DFT results

Calculations on NiAs-type IrSn in P6<sub>3</sub>/mmc (under 6 GPa) with sX-LDA yield an average DOS within approximately ±0.2 eV of the Fermi level of 0.288 states/eV per atom and a Fermi-surface average of v<sub>F</sub> of 9.970 10⁵ m/s.
With DFT-r2SCAN, we obtain for Fe<sub>2</sub>Li<sub>6</sub>CuAg in Cm an average DOS within approximately ±0.2 eV of the Fermi level of 0.454 states/eV per atom, a spin polarization near the Fermi level of -41.39 % and a largest on-site spin moment of 2.877 μ_B.
With WC, we obtain for Sc2BC2 in I4/mmm (+1.5% biaxial strain in the (001) plane) an average DOS within approximately ±0.2 eV of the Fermi level of 0.381 states/eV per atom.
Calculations on Hf3ZrSb4O2 in Amm2 with DFT (LDA) yield an average DOS within approximately ±0.2 eV of the Fermi level of 0.181 states/eV per atom.
With DFT-r2SCAN, we obtain for MgCu<sub>4</sub>In in F-43m an average DOS within approximately ±0.2 eV of the Fermi level of 0.437 states/eV per atom.
Calculations on FeCoB2 in Amm2 with DFT-PBEsol yield an average DOS within approximately ±0.2 eV of the Fermi level of 0.683 states/eV per atom, a Fermi-surface average of v<sub>F</sub> of 1.980 10⁵ m/s, a spin polarization near the Fermi level of -30.07 % and a largest on-site spin moment of 0.854 μ_B.
With DFT-PBEsol, we obtain for Hf<sub>3</sub>Zr<sub>3</sub>GaBi<sub>2</sub> in P-62m (+4.5% equibiaxial strain in (11-20)) an average DOS within approximately ±0.2 eV of the Fermi level of 0.380 states/eV per atom, an E<sub>strain</sub> of 46.42 meV atom⁻¹ and a mean in-plane normal stress in the tension-positive convention of 7.104 GPa.
With SCAN, we obtain for Co2AuSn in P4/mmm an average DOS within approximately ±0.2 eV of the Fermi level of 0.648 states/eV per atom, a Fermi-surface average of v<sub>F</sub> of 4.034 10⁵ m/s, a spin polarization near the Fermi level of -45.61 % and a largest on-site spin moment of 1.507 μ_B.
With r2SCAN+rVV10, we obtain for RuCo<sub>3</sub>Ni<sub>3</sub> in R3m (+2.25% equibiaxial strain in (0001)) (remark: doubtful: the average over energy may be far from the value at the Fermi level itself, and can even change the other way) an average DOS within approximately ±0.2 eV of the Fermi level of 1.135 states/eV per atom.
With LDA (VWN), we obtain for HfAuGa in P-62m (at the lattice parameters of HfRhGa) an average DOS within approximately ±0.2 eV of the Fermi level of 0.568 states/eV per atom.
With DFT (LDA), we obtain for Y<sub>3</sub>Zn<sub>2</sub>Ga in P-3m1 ((0001) in-plane biaxial strain of +2.4%, no out-of-plane cell relaxation) an average DOS within approximately ±0.2 eV of the Fermi level of 0.938 states/eV per atom.
With r2SCAN+rVV10, we obtain for TaCu in P2<sub>1</sub>/m an average DOS within approximately ±0.2 eV of the Fermi level of 0.639 states/eV per atom and a Fermi-surface average of v<sub>F</sub> of 3.879 10⁵ m/s.
With DFT (LDA), we obtain for hexagonal MnNiSi (under 1.5 GPa) an average DOS within approximately ±0.2 eV of the Fermi level of 0.822 states/eV per atom, a spin polarization near the Fermi level of -29.03 %, a largest on-site spin moment of 1.749 μ_B, a magnetocrystalline anisotropy energy (MAE, easy axis positive) of 0.029 meV atom⁻¹, a magnetocrystalline anisotropy energy density (positive for an easy axis) of 0.440 MJ/m³ and a μ<sub>orb</sub> of the most magnetic element of 0.023 μ_B.
Calculations on LaGa<sub>6</sub>Al in P4/mmm (+1% [110] uniaxial strain) with DFT-r2SCAN (remark: doubtful) yield an average DOS within approximately ±0.2 eV of the Fermi level of 0.353 states/eV per atom and an E<sub>strain</sub> of -0.458 meV atom⁻¹.
With optB88-vdW, we obtain for NpPt in Cmcm an average DOS within approximately ±0.2 eV of the Fermi level of 3.324 states/eV per atom, a Fermi-surface average of v<sub>F</sub> of 1.175 10⁵ m/s, a spin polarization near the Fermi level of 81.55 % and a largest on-site spin moment of 3.655 μ_B.
Calculations on SmScSi in I4/mmm with DFT-PBEsol yield an average DOS within approximately ±0.2 eV of the Fermi level of 4.100 states/eV per atom, a spin polarization near the Fermi level of 91.17 % and a largest on-site spin moment of 5.472 μ_B.